Cl-terminated Si(100)-(2×1) (one Cl per dimer atom), etch step (*Si)2(*SiCl)SiCl + Br2(g) → (*Si)2SiBrCl + *SiBrCl (Br2 breaking the Si-Si dimer bond), supercell cross-section 1.18 nm²
functional: r2SCAN+rVV10
remark: a ligand bridges two atoms, which the equation doesn't show
length of the new Si-Br bond in the product (shorter of two): 2.30 Å
length of the new Si-Br bond in the product (longer of two): 2.31 Å